First-principles data

r2SCAN molecular dynamics gives a recoil event initiated on the nitrogen sublattice of boron nitride (h-BN structure, bonded to 3 B, 192-atom cell, 0 K, r2SCAN+rVV10 lattice parameters, PKA direction [0.16 -1 0.84 0.47] in four-index notation, 60° off-bond, 1.0 Å impact parameter on the N atom 4.2 Å ahead, individual trajectory, recoil energy 24.8 eV) a time of maximum E_pot of 25.5 fs, a PKA displacement magnitude Δr at maximum E_pot of 2.81 Å, a B–B distance of closest approach in the simulation cell of 2.23 Å, a B–N distance of closest approach in the simulation cell of 1.28 Å and a N–N distance of closest approach in the simulation cell of 1.48 Å.